Simulation summary

r²SCAN+U+rVV10 run on CoSr2O3F [Fmm2] finished: formation energy from the elements = -2.7 eV atom⁻¹
DFT-r2SCAN run on cubic Laves phase Fe2Lu finished: formation energy from the elements = -0.1 eV atom⁻¹
DFT-r2SCAN run on Pt2Pd2Ir11Hf5 [P4/mmm] finished: formation energy from the elements = -0.9 eV atom⁻¹
r²SCAN+rVV10 run on Mg3SbAs [C2/m] finished: formation energy from the elements = -0.6 eV atom⁻¹